With DFT (r2SCAN), we obtain for trigonal Rh-Co-Pt compound RhCo$_3$Pt$_2$ (10$\bar{1}$0) (P$\bar{3}$m1) (9.2 Å film) a surface energy of 2.02 J m⁻².
With r²SCAN+rVV10, we obtain for trigonal Pt-Ni-Cu compound Pt$_2$NiCu$_9$ (0001) (P$\bar{3}$m1) (6.3 Å film) a surface energy of 1.86 J m⁻².
With r²SCAN+rVV10, we obtain for orthorhombic La$_3$Pt$_2$NiZnSn$_2$ (010) (Amm2) (19.4 Å film) a surface energy of 1.24 J m⁻².
Calculations on the (010) surface plane of imiterite (Ag$_2$HgS$_2$) (7.9 Å film) with PET-MAD-S 1.6+D3(BJ) (machine-learned potential) yield a surface energy of 0.64 J m⁻².
Calculations on hexagonal zirconium palladium telluride Zr$_6$PdTe$_2$ (10$\bar{1}$0) (P$\bar{6}$2m) (6.7 Å film) with DFT (r2SCAN) yield a surface energy of 1.35 J m⁻².
Calculations on the (100) surface of CaMgIn (P4/nmm) (4.4 Å film) with DFT (r2SCAN) yield a surface energy of 0.76 J m⁻².
With hybrid DFT (HSE06), we obtain for the (100) surface of Be2HgZn3S6 (C2) (5.6 Å film) a surface energy of 0.52 J m⁻².
With hybrid DFT (HSE06), we obtain for orthorhombic barium cobalt oxide BaCoO$_3$ (100) (Cmcm) (8.5 Å film) (remark: doubtful: it includes the strain energy of another functional's geometry) a surface energy of 0.63 J m⁻².